| compound | space group | case | theory | absorption coefficient α at λ = 193 nm from the HSE06 band structure [per μm] | independent-particle optical dielectric constant from the HSE06 band structure | Abbe number from the HSE06 band structure |
|---|---|---|---|---|---|---|
| rhombohedral ScAgO2 | R-3m, #166 | wavelength: 193 | HSE06 with independent particles | 46.98 | 4.42 | 23.5 |